| Formula | Case | Functional | Length of the new As-As bond in the product [Å] |
|---|---|---|---|
| otherwise bare AlAs(110) | reaction AsH2* + H* → AsH* + H2(g) (elimination from an adsorbed fragment; the group's H leaves with the other site's H, and its As atom bonds to that site) at two bonded surface atoms (Al-AsH2 and As-H), A = 1.36 nm² per surface cell | r²SCAN+rVV10 | 2.59 |